First-principles data

Within r2SCAN, a neutral La-on-Ca antisite in CaLaRh2 (P4/mmm) (32-atom cell) is found to have an electronic DOS in a window of about ±0.4 eV centered on the Fermi energy of 0.428 states/eV per atom.
the strontium platinum gold silicide Sr2Pt3AuSi4 (P-4m2) was studied in N12, where its electronic DOS in a window of about ±0.4 eV centered on the Fermi energy equals 0.420 states/eV per atom.
Within OFR2, Ba2SrRuO5 (Immm) is found to have an electronic DOS in a window of about ±0.4 eV centered on the Fermi energy of 0.359 states/eV per atom, a spin polarization ratio near the Fermi energy of -20.24 % and a maximum local spin moment of 0.406 μB.
Neutral hydrogen in an interstitial position in Mg-Zr-Al compound MgZr2Al (I4/mmm) (32-atom cell) was studied in r2SCAN, where its electronic DOS in a window of about ±0.4 eV centered on the Fermi energy equals 0.778 states/eV per atom.
the Pt-Cu-In compound Pt2CuIn4 (R-3m) was studied in HISS, where its electronic DOS in a window of about ±0.4 eV centered on the Fermi energy equals 0.369 states/eV per atom.
Within HSE06, a neutral vacant palladium site in Ca-Pd-In compound CaPdIn5 (P4/mmm) (28-atom cell) is found to have an electronic DOS in a window of about ±0.4 eV centered on the Fermi energy of 0.324 states/eV per atom.
Mn4SiGe3 (R3) was studied in HSE06, where its electronic DOS in a window of about ±0.4 eV centered on the Fermi energy equals 0.318 states/eV per atom, its spin polarization ratio near the Fermi energy equals -21.68 % and its maximum local spin moment equals 2.907 μB.
A neutral vacant zinc site in Ca-Rh-Zn compound Ca2RhZn3 (R-3m) (24-atom cell) was studied in MS-B86bl, where its electronic DOS in a window of about ±0.4 eV centered on the Fermi energy equals 0.548 states/eV per atom.
the thorium osmium silicide ThOsSi3 (I4mm) was studied in PBEsol, where its electronic DOS in a window of about ±0.4 eV centered on the Fermi energy equals 0.383 states/eV per atom.
Ag substituting for Pd (next to 3 Co, 3 Ni and 6 Pd) in CoPd2Ni4 (R3m) (12.5% Ag) was studied in PBEsol, where its electronic DOS in a window of about ±0.4 eV centered on the Fermi energy equals 1.388 states/eV per atom, its spin polarization ratio near the Fermi energy equals -63.57 %, its total spin moment m_s of the cell equals 19.17 μB and its maximum local spin moment equals 1.823 μB.
Within HSE06, a neutral zinc-on-lanthanum antisite in Mg-La-Zn compound Mg8LaZn4 (I4/mmm) (52-atom cell) is found to have an electronic DOS in a window of about ±0.4 eV centered on the Fermi energy of 0.319 states/eV per atom.
Sc2Ga5Al (Pbam) was studied in PBEsol, where its electronic DOS in a window of about ±0.4 eV centered on the Fermi energy equals 0.366 states/eV per atom.
Within HISS, Sc8P3Te3S (R-3m) is found to have an electronic DOS in a window of about ±0.4 eV centered on the Fermi energy of 0.368 states/eV per atom.
Within optB88-vdW, the cesium silver lead chloride Cs2AgPbCl6 (I4/m) is found to have an electronic DOS in a window of about ±0.4 eV centered on the Fermi energy of 0.166 states/eV per atom.
the titanium tantalum aluminum carbide Ti6TaAlC4 (P-6m2) was studied in vdW-DF-C09, where its electronic DOS in a window of about ±0.4 eV centered on the Fermi energy equals 0.472 states/eV per atom.
the Mo-Mn-Cr-Fe compound Mo2MnCr2Fe (C2/m) was studied in PBEsol, where its electronic DOS in a window of about ±0.4 eV centered on the Fermi energy equals 1.288 states/eV per atom and its formation energy referenced to the R-3m phases of Mo2Cr3Fe and Mo2Mn3Fe equals -8.205 meV per atom.
Within r2SCAN, a neutral vacant zirconium site in Zr-Co-Ni compound Zr4CoNi (I422) (24-atom cell) is found to have an electronic DOS in a window of about ±0.4 eV centered on the Fermi energy of 1.119 states/eV per atom.
Within r2SCAN+D3(BJ), a neutral indium-on-strontium antisite (18-fold site) in Sr-In-Al compound Sr5InAl8 (R-3m) (28-atom cell) is found to have an electronic DOS in a window of about ±0.4 eV centered on the Fermi energy of 0.410 states/eV per atom.
Within HISS, titanium replacing scandium (site 2 of 3) in scandium silicide Sc5Si6 (P2/m) (1 in 20) is found to have an electronic DOS in a window of about ±0.4 eV centered on the Fermi energy of 0.307 states/eV per atom.
Within r2SCAN, a neutral gallium-on-yttrium antisite in Y-Cu-Ga compound Y2Cu2Ga (C2/m) (35-atom cell) is found to have an electronic DOS in a window of about ±0.4 eV centered on the Fermi energy of 0.630 states/eV per atom.
Bromine replacing nitrogen (site 1 of 2) in beta-Ta2N (1 in 9) was studied in rev-vdW-DF2, where its electronic DOS in a window of about ±0.4 eV centered on the Fermi energy equals 0.531 states/eV per atom.
Aluminum replacing silicon (next to 8 Mo and 2 Si) in tetragonal Mo5Si3 (I4/mcm) (1 in 18) was studied in HSE06, where its electronic DOS in a window of about ±0.4 eV centered on the Fermi energy equals 0.463 states/eV per atom.
Silver replacing rhodium (next to 3 Ir and 9 Rh) in Ir-Rh compound IrRh4 (R-3m) (1 in 28) was studied in r2SCAN, where its electronic DOS in a window of about ±0.4 eV centered on the Fermi energy equals 1.248 states/eV per atom.
Within PBEsol, iron replacing platinum (site 2 of 4) in Zr-Nb-Pt compound Zr2NbPt9 (P4/mmm) (1 in 18) (remark: doubtful: the average over energy may be far from the value at the Fermi level itself, and can even change the other way) is found to have an electronic DOS in a window of about ±0.4 eV centered on the Fermi energy of 0.454 states/eV per atom.